We ran r²SCAN on a (111)-oriented Al4CdO7 surface (space group C2/c, No. 15) (outermost layer Cd, subsurface Al) and found that its height of occupied surface states above the valence-band maximum (VBM) is 1.01 eV and its mean in-plane tensile surface stress is 0.0 N/m.
We ran r²SCAN on a (010)-oriented gadolinium orthotantalate surface (space group P2/c, No. 13) (outermost layer 2 O, subsurface Gd) and found that its height of occupied surface states above the valence-band maximum (VBM) is 0.11 eV and its mean in-plane tensile surface stress is 1.3 N/m.